Calculated properties

DD-PBE0 on r2SCAN geometries gives one Ca interstitial in FSG (SiOF) with 7% F (lowest-energy site per supercell, averaged over supercells) (remark: not checked against measurements; the glass is a bond-switching model) an E(2+/0) - E_VBM of 7.03 eV. rev-vdW-DF2 predicts that Pb substituting for S in free-standing monolayer 2H-WS2 (remark: such values missed their lab check) has an E(0/−) - E_VBM of 1.39 eV, an E_CBM - E(0/−) of 0.48 eV, a vacuum-aligned ε(0/-1) of -4.54 eV, an E(−/2−) - E_VBM of 2.44 eV, an E_CBM - E(−/2−) of -0.57 eV and a vacuum-aligned ε(-1/-2) of -3.49 eV. G0W0@r2SCAN + r2SCAN relaxation energies gives a zirconium atom occupying an aluminum lattice site in CuAu-ordered Ga0.5Al0.5As (ordered alloy) (remark: less sure for a partly filled d or f shell; not converged with the cell's size; not checked against measurements) an E(+/0) - E_VBM of 1.41 eV. HSE06 predicts that F on O's site next to interstitial H in monoclinic HfO2 (P21/c) (on the O site with 4 Hf neighbours at a mean 2.20 Å, net spin 1 μB at charge -1 and 0 μB at charge -2, in a metastable form at charge -1) (remark: it has rearranged away from the named sites; one charge is never the lowest (negative U)) has an E(−/2−) - E_VBM of 5.25 eV and an E_CBM - E(−/2−) of 0.47 eV. r2SCAN+rVV10 with HSE06 band edges gives a tin atom occupying a selenium lattice site in cristobalite-like GeSe2 (I-42d) an E(2+/0) - E_VBM of 0.59 eV, an E_CBM - E(2+/0) of 1.78 eV, an E(0/2−) - E_VBM of 1.74 eV and an E_CBM - E(0/2−) of 0.64 eV. DD-r2SCAN predicts that a copper atom occupying an aluminum lattice site in corundum (Al2O3) (global-minimum configuration found for each charge state) (remark: not checked against measurements) has an E(0/−) - E_VBM of 3.52 eV, a pressure dependence of the (0/-1) level above EV, d(ET − EV)/dP of 20 meV/GPa and a shift per unit pressure of the (0/-1) trap depth measured from the conduction band edge, EC − ET of 30 meV/GPa. rev-vdW-DF2 predicts that Y substituting for Te in free-standing monolayer 2H-MoTe2 (remark: such values missed their lab check) has an E(+/0) - E_VBM of 0.12 eV, an E_CBM - E(+/0) of 0.98 eV, a vacuum-aligned ε(+1/0) of -4.96 eV, an E(0/−) - E_VBM of 0.87 eV, an E_CBM - E(0/−) of 0.24 eV and a vacuum-aligned ε(0/-1) of -4.21 eV. DD-r2SCAN predicts that a zirconium vacancy in monoclinic ZrO2 (P2_1/c) (net magnetization 0 μB (q = -2), 1 μB (q = -3), metastable geometry for q = -2) (remark: one charge is never the lowest (negative U)) has an E(2−/3−) - E_VBM of 1.99 eV and an E_CBM - E(2−/3−) of 4.02 eV.